| formula | system | method | remark | result |
|---|---|---|---|---|
| Ru(0001) (clean surface) | reaction EtOH → OEt* + H* (by O-H scission; EtOH = ethanol), in-plane cell area 1.01 nm² | rev-vdW-DF2//r2SCAN+rVV10 | not checked against measurements | ΔE_r for forming the adsorbed products from the non-interacting reactants -1.49 eV |
| the reaction CH3CH(CH3)NCHCHNC(CH)CH3* → CH3CH(CH3)NCCHNC(CH)CH3* + H* on Al/Co-terminated CoAl(110) | - | r2SCAN+rVV10//rev-vdW-DF2 | not checked against measurements; the program warned about an electronic state; the slab's lower magnetic state isn't used | reaction energy for separately adsorbed reactants and products -0.56 eV |
| methylated a-SiO2 slab modeling SiOCH, bearing 2.8 Si-CH3 groups and 1.4 OH groups per nm² | reaction [C2H3O2]* + Hf(NMe2)4 → NMe2* + [C2H3O2]Hf(NMe2)3 (Hf(NMe2)4 = tetrakis(dimethylamido)hafnium) at a full inhibitor layer of acetic acid (bound by AcOH + OH* → C2H3O2* + H2O; 0.7 per nm²), in-plane cell area 1.45 nm² | HSE06-D3(BJ)//r2SCAN+rVV10 | not checked against measurements; one patch of a glass that a learned potential made; the slab may have a lower form | reaction energy from the separated reactants to the separated products -0.82 eV |
| the reaction CH3CCH* → CH2CCH* + H* on Mo(321) | - | RPBE//rev-vdW-DF2 | not checked against measurements | reaction energy for separately adsorbed reactants and products 0.03 eV |